DFT results

alpha-cristobalite GeO2 (P41212) by GGA-PBEsol (remark: without LO-TO splitting) → highest phonon wavenumber at q = 0 (without LO–TO splitting) 909 cm-1 [experimental value: GeO2 (rutile, P42/mnm): highest zone-centre phonon = 870 cm⁻¹ (B2g Raman)]
SrO (P63/mmc) by HSE (remark: doubtful) → bulk elastic modulus 75 GPa [experimental value: SrO (phase not stated): bulk modulus = 87.7 GPa (80 K, from single-crystal elastic constants)]